DFT results

At the PET-OMat-S (machine-learned potential) level, AuGeP (R3m) shows a min. optical phonon freq. at Γ (imag. as negative) of -29.63 cm⁻¹.